compound, symmetry, system, functional, remark, workfunction [eV]
(0 0 1) tetragonal Co₂Cu₂Al surface, I4/mmm, 14.2-Å-thick slab, BEEF-vdW, -, 4.70
(101̄0) trigonal ScPd₂In₂ surface, P3̄m1, 11.8-Å-thick slab, BEEF-vdW, -, 4.59
(0001) hexagonal MgNi₃ surface, P6₃/mmc, 4.1-Å-thick slab, r2SCAN, -, 4.16
(1 0 0) tetragonal Pd₇In surface, I4/mmm, 5.9-Å-thick slab, r2SCAN, -, 4.88
(112̄0) hexagonal YHfPt₄Ga₂ surface, P6̄m2, 10.7-Å-thick slab, r2SCAN+SOC, -, 4.33
BaPdGa, -, "(110) thin film, with a thickness of about 10 Å, orientation given in the ordered crystal's own axes", WC, -, 1.54
(0 1 0) monoclinic Ag₃Cu₄ surface, Cm, 6.9-Å-thick slab, PBEsol, -, 4.33
FeSb2O6, P42/mnm, "(100) surface, 7.0 Å film", PBEsol, -, 5.92
(0 1 0) monoclinic Li₂PtO₃ surface, C2/m, 4.5-Å-thick slab, r2SCAN, -, 5.01
(101̄1) trigonal LaCu₂P₂ surface, P3̄m1, 12.1-Å-thick slab, HSE06, -, 4.23
Pt4Au, I4/m, "(100) surface, 9.4 Å film", r2SCAN, -, 5.39
La₃Pt₃P₂, -, "(001) thin film, with a thickness of about 8 Å, orientation given in the ordered crystal's own axes", r2SCAN, -, 3.82
(112̄0) hexagonal Hf₄BiAsP₂ surface, P6̄m2, 9.3-Å-thick slab, LDA, -, 4.08
(112̄0) hexagonal HfAuAl surface, P6̄m2, 11.0-Å-thick slab, HSE06, -, 4.60
V₂MoMn, -, "(110) thin film, thickness of about 8 Å, with substitution of the outermost Mn by Hf", optB86b-vdW, -, 4.59
(101̄0) hexagonal FrSnAs surface, P6₃mc, 11.0-Å-thick slab, PBEsol, doubtful, 2.82
(1 0 0) tetragonal LaCoIrGe₂ surface, I4̄m2, 8.2-Å-thick slab, r2SCAN+rVV10, -, 4.12
(1 0 0) tetragonal Rh₄Zn₃Sb surface, I4/mmm, 8.6-Å-thick slab, LDA, -, 4.66
(112̄0) trigonal NiPt surface, P3m1, 4.0-Å-thick slab, r2SCAN, -, 4.66
(101̄0) hexagonal YRhIn surface, P6̄2m, 12.8-Å-thick slab, LDA, -, 3.07
(0 0 1) orthorhombic ordered Ta₀.₆Nb₀.₄C surface, Immm, 15.7-Å-thick slab, BEEF-vdW, -, 4.33
(1 1 0) tetragonal Mo₄Rh₅Zn surface, P4/mmm, 5.8-Å-thick slab, HSEsol, -, 4.64
ThNiSi, I41md, "(100) surface, 8.1 Å film", r2SCAN, -, 3.73
(1 1 0) tetragonal LaSc₂Ni surface, P4/mmm, 4.6-Å-thick slab, r2SCAN, -, 3.06